Calculated properties

According to GGA-PBEsol, La on Zn's site in wurtzite ZnO in P63mc (charge +1) has a distance from La to O (the 3 nearest O) of 2.24 Å, a stretching force constant between La and O (the 3 nearest O) of 8.4 eV/Å², a distance from La to O (the 4th nearest O) of 2.28 Å and a stretching force constant between La and O (the 4th nearest O) of 6.8 eV/Å².